Computed values

CaTlSCl, freestanding sheet | DFT-LDA | theoretical energy band gap: 2.78 eV
SnAsSe3, freestanding sheet | HSE06+D3(BJ) | theoretical energy band gap: 0.00 eV
AgPN2 (space group #122) | DD-RSH-CAM | theoretical energy band gap: 4.00 eV
KRbBr2F2 (space group #67), m/n superlattice, m = 2, n = 2 | DFT (PBEsol) | E_f: -1.91 eV per atom
elemental antimony (space group #141) | rSCAN | theoretical energy band gap: 0.00 eV; vs expt.: Sb (amorphous): band gap = 0.1 eV
YScN2 (space group #129), m/n superlattice, m = 2, n = 2 | r2SCAN meta-GGA | average volume per atom: 13.2 Å3/atom
AcHFI (space group #160) | PET-MAD-S 1.6+D3(BJ) (machine-learned potential) | C11: 112.4 GPa | C12: 32.85 GPa | C13: 12.26 GPa | C33: 68.29 GPa | C44: 6.33 GPa | highest zone-center phonon frequency of the computed cell: 1099 1/cm
HfZrCu2Ga2 (space group #187), m/n superlattice, m = 2, n = 2 | DFT (PBEsol) | theoretical energy band gap: 0.00 eV